{"compound": "CuZnBa4O6", "space_group": "C2/m, #12", "method": "r2SCAN", "remark": "doubtful: two programs disagree under PBEsol", "mean NN distance [Å]": 2.187}
{"compound": "In2CuAsSe2", "space_group": "I-4m2, #119", "system": "in the CuIn2AsTe2 lattice", "method": "r2SCAN", "mean NN distance [Å]": 2.655, "⟨d⟩ from the Se site to its 4 NNs [Å]": 2.663}